With r2SCAN, we obtain for Mn at the fcc Ir Σ7 (321)[-111] symmetric tilt GB (solute swapped for an Ir atom 2.5 Å from the plane of the boundary, one per 0.83 nm² of boundary area) (remark: this method missed its lab check) an energy of the segregated solute minus that of the solute on a substitutional site in bulk Ir of 0.04 eV.
Calculations on F at the coincidence interface of Ir(111) with N-terminated TiN(111) (most stable interstitial site, one solute atom per 1.02 nm², matched at 16:13 surface cells, rotated by 13.9°, TiN strained by 0.8% and 0.8%) with r2SCAN (remark: not checked against measurements; an idealized interface, with no sites tried inside the TiN) yield an energy of the segregated solute minus that of the solute on a substitutional site in bulk Ir of -3.36 eV.
With r2SCAN, we obtain for the Ir(111)/Si-terminated 3C-SiC(111) coincidence interface containing S (areal solute density 1/0.77 nm⁻², commensurate 4:3 surface cells, θ = 30°, ε(SiC) = 1.9%, 1.9%) (remark: not checked against measurements; an idealized interface, with no sites tried inside the SiC) a segregation energy at the most stable site, relative to a substitutional site in bulk Ir (negative = favorable segregation) of -1.23 eV.
Calculations on thorium at the coincidence interface joining Ir(111) to a graphene bilayer (one solute per 0.83 nm² of interface, 13:16 surface-cell match, rotation angle 13.9°, graphene under -0.5% and -0.5% in-plane strain) with RPBE+D4 (remark: not checked against measurements; an idealized interface, with no sites tried inside the graphene) yield a segregation energy at the most stable site, relative to a substitutional site in bulk Ir (negative = favorable segregation) of -4.58 eV.
With r2SCAN, we obtain for Mn at the Ir(111)/α-quartz SiO2(0001) coincidence interface with O-terminated SiO2 (areal solute density 1/0.83 nm⁻², commensurate 13:4 surface cells, θ = 13.9°, ε(SiO2) = -0.4%, -0.4%) (remark: not checked against measurements; an idealized interface, with no sites tried inside the SiO2; the partner has distorted; a lower, rearranged form isn't counted) a segregation energy at the most stable site, relative to a substitutional site in bulk Ir (negative = favorable segregation) of -1.60 eV.
Calculations on Cu at the Ir(111)/β-Si3N4(0001) coincidence interface (on the most strongly compressed Ir site, 1.60 nm²/solute, 25:3 matched surface cells, rotated 30°, Si3N4 strained by 3.2%/3.2%) with r2SCAN (remark: not checked against measurements; an idealized interface, with no sites tried inside the Si3N4) yield an energy of the segregated solute minus that of the solute on a substitutional site in bulk Ir of -0.35 eV.
With RPBE, we obtain for aluminum at the coincidence-lattice interface of iridium (111) with the tantalum-terminated (0001) face of WC-type TaN (areal solute density 1/1.02 nm⁻², commensurate 16:13 surface cells, θ = 13.9°, ε(TaN) = 2.7%, 2.7%) (remark: not checked against measurements; an idealized interface, with no sites tried inside the TaN) a segregation energy at the most stable site, relative to a substitutional site in bulk Ir (negative = favorable segregation) of -0.08 eV.